compound	space group	case	theory	remark	result
layered hexagonal phase of AlN with a boron cation fraction of 8.33%, constrained to stay flat	-	on a wurtzite-phase (0001) template at +3% epitaxial strain, single quasirandom Al44B4N48 supercell	LDA	not checked against measurements	total energy difference with respect to the wurtzite-phase film 214.3 meV per formula unit
beta-Si3N4	P63/m	interstitial Mg, charge +2	GGA-PBEsol	rough, as an atom is too loosely held to be harmonic	on-site force constant of Mg along the softest direction 1.7 eV/Å²; intermediate principal on-site spring constant k_mid of magnesium 6.6 eV/Å²; maximum principal value of the onsite force-constant tensor Φ_ii of the magnesium atom 6.6 eV/Å²
cubic Al	Fm-3m	pair of substitutional ruthenium (replacing aluminum) and interstitial oxygen atoms, supercell of 108 sites, pair distance 4.35 Å, 1 shared host neighbour, O with 4 neighbouring Al	r²SCAN	-	change in relaxation volume upon pair formation 0.4 Å^3; maximum host-atom displacement 0.17 angstrom; Ru Bader charge -3.30 e; minimum Ru-Al distance 2.68 angstrom; displacement of Ru from the ideal lattice site 0.03 angstrom; O Bader charge -1.86 e
reaction ScCp3(g) + 3 Al(CH3)3(g) → Al3Sc(s) + 24/5 CpH(g) + 33/5 H2(g)	-	-	ωB97M(2) with measured sublimation enthalpies and rev-vdW-DF2's formation energy of the solid	the same calculation in ωB97M-V missed its lab check	ΔH(298 K) of reaction 6.37 eV
OH-terminated α-Al2O3(0001) with 15.3 bridging OH nm⁻²	-	loss peak (mostly the O-H stretch of weakly hydrogen-bonded OH bonded to two Al) in the infrared difference spectrum (after less before, reacting groups only, field normal to the surface, 20 cm-1 line width) of the step O-H* + O-HfCl3* → (O)2HfCl2* + HCl (earlier: HfCl4 binds at O-H and loses Cl as HCl), A_cell = 1.4 nm²	r²SCAN+rVV10	such values missed their lab check in r2SCAN+rVV10; the product may have lower forms	harmonic frequency 3734 1/cm
tetragonal V8N	P42/mnm	geometry optimized at the r²SCAN level	GGA-PBEsol	-	mean Fermi velocity v_F 2.73 ×10⁵ m/s
the gas-phase reaction BH2N(C(CH3)(NCH(CH3)2))(CH(CH3)2) → CH3CH(CH3)NC(CH3)NC(CH3)CH3 + BH3	-	-	rev-vdW-DF2//PBE0-D3(BJ)	the same calculation in ωB97M-V missed its lab check on main-group barriers; the saddle lies below the separated products	transition-state enthalpy relative to reactants at 298 K, one step 102.7 kJ/mol
the gas-phase dissociative electron attachment e⁻ + Hf(MeCp)Me → HfMe + MeCp⁻	-	-	r²SCAN-D4//ωB97X-D3(BJ)	not checked against measurements	thermochemical threshold at 0 K 2.78 eV
amorphous In-Ga-O with In:Ga = 3:1	-	O atom (bonded to 3 In and 1 Ga; 3.46 Å from the defect) at interstitial H (charge +1; as a hydroxyl; nearest metals In at 2.6 Å, In at 2.7 Å, In at 2.8 Å, In at 2.9 Å and In at 3.0 Å)	r²SCAN	not checked against measurements; a learned potential made the glass; includes a lasting rearrangement of the glass; without the cell's charged background, about 0.2 eV higher per unit of positive charge; with the core hole its sign may differ	initial-state ΔBE(O 1s) vs. the O mean in the defect-free film 0.11 eV; initial-state O 1s core-level shift (CLS) from the same atom's binding energy in the pristine structure 0.23 eV
unsupported (001) nanosheet comprising 6 cationic layers of m-HfO2 (P21/c)	-	after adsorption of 1 NH3 per 26 Å² on each of the two surfaces	r²SCAN on r²SCAN+rVV10 geometries	not checked against measurements	surface energy per unit area (mean of both faces, relative to the crystal and free NH3 at 0 K) 0.88 J/m²; relative energy (references: bulk monoclinic P21/c and free NH3, 0 K) 240.6 meV per cation; average adsorption energy E_ads per NH3 molecule, referenced to the clean slab (negative if favourable) -1.464 eV
melt-quenched amorphous InGaZnO4 (quench rate 270 K/ps)	-	Ga atom (bonded to 4 O; 3.42 Å from the defect) at interstitial H (charge +1; as a hydroxyl; nearest metals In at 2.5 Å, Zn at 2.5 Å, Zn at 2.7 Å, Zn at 2.7 Å and In at 2.7 Å)	LAK on r²SCAN geometries	such values missed their lab check; a learned potential made the glass	⁷¹Ga quadrupole coupling constant (C_Q) 15.2 MHz
gaseous Ti(NH2)2(NMe2)2	-	name: diamidobis(dimethylamido)titanium	ωB97X-D3(BJ)	-	Hirshfeld charge of the titanium atom 0.53 e; net Hirshfeld charge per NH₂ group -0.16 e; min. Hirshfeld charge, single NMe2 ligand -0.10 e; maximum dimethylamido ligand charge (Hirshfeld) -0.09 e